Calculated properties

Task: estimate the r2SCAN result for CaMgFeTe3 (space group Pmc21).
Answer: formation energy -0.92 eV atom⁻¹

Q: What does r²SCAN+U+rVV10 give for MnRuO3(SO4) (space group P-1)?
A: The formation energy is -1.43 eV atom⁻¹.

Q: What does r2SCAN give for K3Fe2Co4As6 (space group C2/m)?
A: The formation energy is -0.37 eV atom⁻¹.

Task: estimate the r2SCAN result for Au2TaF3 (space group P1).
Answer: formation energy -2.04 eV atom⁻¹

Q: What does r²SCAN+rVV10 give for Cu2AsF (space group P21)?
A: The formation energy is -0.73 eV atom⁻¹.

Q: What does r2SCAN give for monoclinic Ta2NiH3 (space group Cc, monoclinic)?
A: The formation energy is -0.19 eV atom⁻¹.

Task: estimate the r²SCAN+U result for monoclinic Ni2Si3O6(CO3)2 (space group C2/m, monoclinic).
Answer: formation energy -2.02 eV atom⁻¹

Q: What does r²SCAN+rVV10 give for hexagonal Mg5SiP2 (space group P63/mmc, hexagonal)?
A: The formation energy is -0.35 eV atom⁻¹.

Task: estimate the r²SCAN+rVV10 result for tetragonal Cu3AlP2 (space group P42/mcm, tetragonal).
Answer: formation energy -0.18 eV atom⁻¹

Q: What does r²SCAN+rVV10 give for triclinic Ta2CO7 (space group P-1, triclinic)?
A: The formation energy is -2.57 eV atom⁻¹.

Task: estimate the PBEsol result for tetragonal Ni8Pt3Zn (space group P4/mmm, tetragonal).
Answer: formation energy -0.12 eV atom⁻¹

Task: estimate the r2SCAN result for In8Ti7W9N16 (space group P4/nmm) (no spin).
Answer: formation energy -0.85 eV atom⁻¹

Q: What does r²SCAN+rVV10 give for monoclinic LaRuF7 (space group P21/c, monoclinic) (no spin)?
A: The formation energy is -3.01 eV atom⁻¹.

Task: estimate the r²SCAN+rVV10 result for rhombohedral V3AlBi (space group R3m, rhombohedral) (no spin).
Answer: formation energy -0.08 eV atom⁻¹

Task: estimate the r2SCAN result for tetragonal HfGa (space group P4/mmm, tetragonal) (no spin).
Answer: formation energy -0.44 eV atom⁻¹

Task: estimate the r2SCAN result for cubic PtIn2 (space group Fm-3m, cubic).
Answer: formation energy -0.61 eV atom⁻¹

Task: estimate the r2SCAN result for orthorhombic AlSi2C2N (space group Cmc21, orthorhombic).
Answer: formation energy -0.70 eV atom⁻¹

Task: estimate the r²SCAN+rVV10 result for CuMnRhO4 (space group Imma).
Answer: formation energy -1.37 eV atom⁻¹

Q: What does r2SCAN give for YCoSi2 (space group Immm)?
A: The formation energy is -0.68 eV atom⁻¹.

Task: estimate the r2SCAN result for tetragonal Co6PdPt (space group P4/mmm, tetragonal).
Answer: formation energy 0.01 eV atom⁻¹

Q: What does r²SCAN+U give for BaCr2RuO6 (space group Pnma)?
A: The formation energy is -2.23 eV atom⁻¹.

Task: estimate the r2SCAN result for hexagonal CaCo2Zn3 (space group P6/mmm, hexagonal).
Answer: formation energy -0.06 eV atom⁻¹

Task: estimate the r2SCAN result for hexagonal MnIr3 (space group P63/mmc, hexagonal).
Answer: formation energy -0.20 eV atom⁻¹

Q: What does r2SCAN give for orthorhombic Sc2Se3 (space group Fddd, orthorhombic)?
A: The formation energy is -1.97 eV atom⁻¹.

Q: What does r²SCAN+rVV10 give for rhombohedral NbWMn4GaGe (space group R3m, rhombohedral)?
A: The formation energy is -0.07 eV atom⁻¹.

Task: estimate the r2SCAN result for Al2Ge3N4 (space group Cmc21).
Answer: formation energy -0.68 eV atom⁻¹

Q: What does r2SCAN give for tetragonal Sr2TiVN4 (space group P4/nmm, tetragonal)?
A: The formation energy is -1.43 eV atom⁻¹.

Task: estimate the r2SCAN result for orthorhombic Cu2AuGe (space group Pmma, orthorhombic).
Answer: formation energy 0.01 eV atom⁻¹

Task: estimate the r²SCAN+rVV10 result for monoclinic ZnPtS2 (space group P2/m, monoclinic).
Answer: formation energy -0.69 eV atom⁻¹

Task: estimate the r2SCAN result for tetragonal TaF (space group P42/m, tetragonal).
Answer: formation energy -1.83 eV atom⁻¹

Task: estimate the r²SCANh result for BaMgS2 (space group Fdd2).
Answer: formation energy -1.99 eV atom⁻¹

Task: estimate the r²SCAN+U result for Mn2HfO6 (space group P-31m).
Answer: formation energy -2.53 eV atom⁻¹